W3SnSe8 [P-6m2, no. 187] / HSE06+D3(BJ) / calculated electronic band gap: 0.0 eV
CuZr2Sb3 [P-4m2, no. 115] / DFT (PBEsol) / elastic stiffness c33: 172.1 GPa / elastic stiffness c44: 41.90 GPa / Voigt-Reuss-Hill Poisson ratio ν_VRH: 0.287 / longitudinal sound velocity vl (polycrystalline): 4.667 km s⁻¹ / polycrystalline shear wave velocity: 2.549 km s⁻¹ / Debye temperature ΘD from the average sound velocity: 304.8 K
Pt3Cu5 [Cmmm, no. 65] / DFT (LDA) (remark: doubtful: it includes the strain energy of another functional's geometry) / formation energy per atom: -0.1 eV per atom
Ag4CuBr5 [R3m, no. 160] / DFT (PBEsol) / volume per atom: 27 A^3/atom